DFT results

At the DFT (LDA) level, AlAs₄In₆Sb₃ (Imm2) shows a volume of 29.3 Å^3/atom.

According to rev-vdW-DF2, F₈Li₂Mg₃ (R-3m) has a formation energy per atom of -3.45 eV atom⁻¹.

At the WC level, NiRu (P4/mmm) shows a volume of 12.0 Å^3/atom.

At the MACE-MPA-0 (machine-learned potential) level, CaHf₂O₆Pb (P4/mmm) shows a compression modulus of 170 GPa.

Experiment gives CdSe (α, P63mc) a formation enthalpy of -0.7623 eV/atom (298.15 K, third-law evaluation, Knudsen effusion vapour pressure). According to SevenNet-0 (machine-learned potential), CdSe (P6₃/mmc) (remark: doubtful: it includes the strain energy of another functional's geometry) has a formation energy per atom of -0.44 eV atom⁻¹.

At the DFT (PBE) level, LiO₃Os (R-3c) shows a c33 of 219.3 GPa and a c44 of 110.3 GPa.

At the DFT (LDA) level, CaO₆SrTi₂ (P4/mmm) shows a formation energy per atom of -3.68 eV atom⁻¹.

According to DFT (PBE), Al₂AsGa₂Sb₃ (R3m) (remark: without LO-TO splitting) has a highest-frequency Γ mode without LO–TO splitting of 341 cm⁻¹.